With DFT-LDA, we obtain for rhombohedral Mg3NbSbO8 (space group R3m, #160) (remark: doubtful: it includes the strain energy of another functional's geometry) a mixing energy relative to Mg3Sb2O8 and Mg3Nb2O8 in the R-3m structure of -0.662 meV atom⁻¹.